crystal & space group & case & method & result \\
\hline
Ni2RhHf & P4/mmm & Co-on-Rh substitution (Co_Rh), substituted fraction x = 1/8 & PBEsol & density of states within about 0.4 eV of the Fermi level 0.849 states/eV per atom; spin polarisation near the Fermi level -14.67 %; net spin moment of the cell 2.791 μB; largest spin moment on one atom 0.678 μB \\
lacunar spinel V4GeSe8 & F-43m & - & PBEsol & lowest optical phonon at the zone centre (negative if imaginary) 68.13 cm⁻¹ \\
AlLiRb2F6 & P-3m1 & - & PBEsol & lowest optical phonon at the zone centre (negative if imaginary) 33.06 cm⁻¹ \\
CuAg & P2_1/m & - & PBEsol & energy of formation 0.08 eV per atom \\